DFT results

When Cu₃Sn₂Bi (space group P-3m1) is calculated with r2SCAN, the DOS near EF (about ±0.4 eV) is 0.369 states/eV per atom. We ran GFN1-xTB (tight binding) on an Al substitutional on Ti in a sheet of titanium disulfide (doped with 25% aluminum) and found that its DOS near EF (about ±0.4 eV) is 0.488 states/eV per atom. We ran PBE on a Co substitutional on Ni in TiNiSi₂ (space group P4/mmm) (on 1 of 8 sublattice sites) and found that its DOS near EF (about ±0.4 eV) is 0.543 states/eV per atom. We ran GFN1-xTB (tight binding) on As substituting for Si (site 2 of 9) in GeSi9C2 (space group P3m1) (2.78% As) and found that its DOS near EF (about ±0.4 eV) is 0.104 states/eV per atom. When W₅Ge₃ (space group P6₃/mcm) is calculated with PBE, the DOS near EF (about ±0.4 eV) is 0.684 states/eV per atom. We ran r2SCAN on a neutral Ge vacancy (site 1 of 2) in ordered TiSi₀.₆₂₅Ge₀.₃₇₅ (space group P2/m) (supercell size: 32 atoms) and found that its DOS near EF (about ±0.4 eV) is 0.586 states/eV per atom. When a C substitutional on N (next to 4 Ga) in Ga₂AlN₂As (space group P3m1) (on 1 of 8 sublattice sites) is calculated with PBE+D3(BJ), the DOS near EF (about ±0.4 eV) is 0.104 states/eV per atom. When a neutral Au vacancy in Au₂Bi (space group Fd-3m) (supercell size: 24 atoms) is calculated with r2SCAN (remark: doubtful), the DOS near EF (about ±0.4 eV) is 0.272 states/eV per atom.